Computed values

compound	symmetry	method	n(Ti 3d) per atom summed over filled states	normalized first moment of the occupied Ti 3d projected density of states about E_F [eV]	n(Pd 4d) per atom summed over filled states	normalized first moment of the occupied Pd 4d projected density of states about E_F [eV]	n(Pt 5d) per atom summed over filled states	normalized first moment of the occupied Pt 5d projected density of states about E_F [eV]
orthorhombic Ti2PdPt3 intermetallic	Cmmm	DFT (r2SCAN)	2.8	-2.67	9.2	-3.73	8.9	-4.09